Computed values

| compound | symmetry | system | functional | calculated energy band gap [eV] |
|---|---|---|---|---|
| NbSeSBr2 | P-1, triclinic | atomically thin sheet, 1L | HSE06@PBE | 2.33 |